At the LAK with a full core hole on r2SCAN geometries level, an O atom (neighbours Ga at 1.91 Å (which has 4 O), Ga at 1.94 Å (4 O), Zn at 1.95 Å (4 O)) in non-crystalline In–Ga–Zn oxide with [In]:[Ga]:[Zn] = 1:1:2 (defect-free, quenched sample 6, 1 eV broadening, energy scale calibrated to ZnO's measured peak) (remark: not checked against measurements; a learned potential made the glass) shows an O K-edge XANES peak height (absolute cross section, peak 1 of 2) of 1.18 Mb and an O K-edge absorption cross section at the 2nd of 2 peaks of 0.48 Mb.